Computed values

Crystal  Symmetry  Case  Method  Remark  Result  experimental value
ZnCN2  R-3m  -  r²SCAN+rVV10  -  density 4.18 g/cm³; energy above competing phases 29 meV/atom; cohesive energy 4.88 eV/atom  -
V2WMo  Fm-3m, #225  -  r2SCAN  -  formation energy -0.10 eV/atom  -
C40 TaSi2  P6222  -  r2SCAN  -  formation energy -0.45 eV/atom  formation enthalpy = -27.9 kcal/mol (298 K)
LaZrSbO6  P312, #149  -  r²SCANh  -  volume 14.4 Å³/atom  -
titanium(IV) carbonate  P21/c, #14  -  Boltzmann equation in r²SCAN  relaxed again to a c axis 7% shorter than its try's  mean width of the phonons, as a share of their frequency, at 300 K by the Boltzmann equation in r2SCAN 8.45 %  -
tetragonal diplatinum silicide  -  -  PBEsol  -  net magnetic moment 0.00 μB/atom  -
Pr3O4Br  Cmcm, #63  -  HSE06  4f levels left out  calculated band gap 5.23 eV  -
ZrFeAl  Amm2  -  r2SCAN  -  volume 16.2 Å³/atom  -
rock-salt cadmium monosulfide  -  (100)-oriented surface  r²SCAN+rVV10  -  surface energy 0.55 J/m2  -
Sr3Tm2Ge3O12 garnet  -  -  HSE06  4f levels left out  calculated least direct gap 5.08 eV; calculated band gap with spin-orbit coupling 5.08 eV  -
scheelite-type calcium wolframate  -  -  r²SCAN+U  -  bulk modulus 85 GPa  bulk modulus = 76.5 GPa (scheelite, single crystal, 298 K, adiabatic)
LaZnGa3  I4mm, #107  -  r2SCAN  -  density 6.92 g/cm³; energy above competing phases -8 meV/atom; cohesive energy 3.37 eV/atom; states at Fermi level 0.25 per eV per atom  -
CaAg2Al  Pnma, #62  -  r2SCAN  -  bulk modulus 64 GPa  -
Cu3Mg2SbO6  R-3c, #167  -  r2SCAN  -  formation energy -1.70 eV/atom  -
manganese gallium oxide  Imma, #74  -  r²SCAN+U  without scattering by spins  lattice thermal conductivity along a at 300 K by the Boltzmann equation in r2SCAN+U 15.63 W/(m K); lattice thermal conductivity along b at 300 K by the Boltzmann equation in r2SCAN+U 16.42 W/(m K); lattice thermal conductivity along c at 300 K by the Boltzmann equation in r2SCAN+U 17.73 W/(m K); lattice thermal conductivity in its best direction at 300 K by the Boltzmann equation in r2SCAN+U 17.73 W/(m K); mean lattice thermal conductivity with one isotope of each element at 300 K by the Boltzmann equation in r2SCAN+U 16.67 W/(m K)  -
KGaSb4  Pnma, #62  -  r2SCAN  -  calculated least direct gap 0.58 eV  -
Sc2Mg3Ni2  Cmmm, #65  (111)-oriented surface, treated as non-magnetic  r2SCAN  -  work function 3.80 eV  -
Cu2ZnGeTeS3  Cm, #8  -  r²SCAN+rVV10  -  net magnetic moment 0.00 μB/atom  -
LiAlTe2  I-42d  -  r²SCANh  -  electronic permittivity 5.40; lowest optical vibration at Γ 55 cm⁻¹; highest vibration at Γ, with the longitudinal shift 356 cm⁻¹  -
Mg5VO6  C2/m, #12  temperature: 300  r2SCAN  without scattering by spins  lattice thermal conductivity in its best direction at 300 K by the Boltzmann equation in r2SCAN 35.11 W/(m K); mean lattice thermal conductivity with one isotope of each element at 300 K by the Boltzmann equation in r2SCAN 31.71 W/(m K); lattice thermal conductivity along a at 300 K by the Boltzmann equation in r2SCAN 27.72 W/(m K); lattice thermal conductivity along b at 300 K by the Boltzmann equation in r2SCAN 35.11 W/(m K); lattice thermal conductivity along c at 300 K by the Boltzmann equation in r2SCAN 26.79 W/(m K)  -
CaSbO3  R3  -  r2SCAN  -  calculated band gap 2.77 eV  -
MoCoSi  Pnma, #62  -  PBEsol, quasi-harmonic to first order  -  mean linear thermal expansion at 300 K by PBEsol 7.18 10⁻⁶/K; mean linear thermal expansion from 300 to 1000 K by PBEsol 8.0 10⁻⁶/K; mean Grüneisen parameter at 300 K by PBEsol 1.87; thermal pressure coefficient at 300 K by PBEsol 5.55 MPa/K  -
spinel cobalt gallate  -  -  r²SCAN+U  without scattering by spins  lattice thermal conductivity along a at 300 K by the Boltzmann equation in r2SCAN+U 24.15 W/(m K); lattice thermal conductivity along b at 300 K by the Boltzmann equation in r2SCAN+U 24.15 W/(m K); lattice thermal conductivity along c at 300 K by the Boltzmann equation in r2SCAN+U 24.15 W/(m K); lattice thermal conductivity in its best direction at 300 K by the Boltzmann equation in r2SCAN+U 24.15 W/(m K); mean lattice thermal conductivity with one isotope of each element at 300 K by the Boltzmann equation in r2SCAN+U 24.29 W/(m K)  thermal conductivity = 13.4 W/(m K) (spinel, single crystal, 298 K)
Ba2PtIn3  Cm, #8  -  the Boltzmann equation for a metal (r²SCAN, scaled by Ziman's formula, with PBEsol's spin-orbit correction)  -  phonon-limited resistivity at 77 K by Ziman's formula in r2SCAN, with any correction for spin-orbit coupling 12.94 μΩ cm  -
Cu2CdSiTeS3  Cm, #8  -  r2SCAN  -  volume 21.1 Å³/atom  -
Ba3TiO5  I4/mcm  -  r²SCAN0  -  calculated least direct gap 5.19 eV; density 5.71 g/cm³; energy above competing phases -6 meV/atom  -
Ag4Sn3Se8  R-3m, #166  (10-14)-oriented surface  r²SCAN+rVV10  -  work function 5.49 eV  -
LaPdSn  Pnma  -  r²SCAN, from the optical spectrum  -  plasma energy of the free electrons 2.81 eV  -
Mg2Al2S5  P-3m1, #164  -  rev-vdW-DF2  -  net magnetic moment 0.00 μB/atom  -
Li2MgSiTe4  I-42m, #121  -  PBEsol, with the gap widened to HSE06's  -  electronic permittivity with the gap widened to HSE06's 5.7; static permittivity with the gap widened to HSE06's 7.9  -
CsCu3S3  Cmcm, #63  -  r2SCAN  -  bulk modulus 24 GPa  -
Mn4FeGa  Amm2  -  r2SCAN  -  formation energy -0.06 eV/atom  -